{"compound": "initially unpassivated copper (100) surface with hydrogen adsorbed to an areal density of 1.0 atoms/nm²", "system": "1.01 nm² surface cell", "method": "r²SCAN+rVV10", "remark": "from a provisional projection", "mean H-Cu ICOHP (added H bonded to 4 Cu) [eV]": -0.95, "mean H-Cu bond order ICOBI (added H bonded to 4 Cu)": 0.12}